First-principles data

the aqueous cleavage of the Si-O bond of Si(OCH3)2(CH2OC(O)(C(CH3)(=CH2)))-OCH3 by acid hydrolysis with H3O⁺ (microsolvated by 3 extra waters, 1 mol/L etchant, associative route) was studied in ωB97M-V/C-PCM//B3LYP-D4 (remark: this method missed its lab check; the change with temperature is unreliable; probably too high, as the hydronium must stay beside the bond), where its log10 of the Eyring rate per bond in s⁻¹ (80 °C, 1 mol/L of etchant) equals 1.5 and its log10 of the Eyring rate per bond in s⁻¹ (160 °C, 1 mol/L of etchant) equals 1.7.
An O atom (bonded to 3 Ga; 3.68 Å from the defect) at an O vacancy (charge +2; the missing O was bonded to 3 Ga; nearest metals Ga at 2.4 Å, Ga at 2.5 Å, Ga at 2.6 Å, Ga at 3.5 Å and Ga at 3.5 Å) in amorphous form of Ga2O3 was studied in LAK on r2SCAN geometries (remark: such values missed their lab check; a learned potential made the glass; includes a lasting rearrangement of the glass), where its quadrupole coupling C_Q of ¹⁷O equals 3.45 MHz.
the isolated neutral Co–Rh diatomic system (for the lowest-energy unrestricted determinant found) was studied in scalar-relativistic r2SCAN, where its expectation value of S² (1.3 Å apart) equals 2.16, its expectation value of S² (1.4 Å apart) equals 2.06, its expectation value of S² (1.5 Å apart) equals 2.02, its expectation value of S² (1.6 Å apart) equals 6.02, its expectation value of S² (1.8 Å apart) equals 6.03 and its expectation value of S² (2 Å apart) equals 6.05.
Within r2SCAN+SOC + Boltzmann transport with a constant mean free path, Tl4Ba (C2/m, No. 12) (crystal structure from r²SCAN, cell edges b, c, a in order of increasing length) (remark: the same calculation in r2SCAN missed its lab check) is found to have an ordinary weak-field Hall coefficient at 295 K (negative if electron-like) (averaged over directions) of -0.999 ×10⁻¹⁰ m³/C.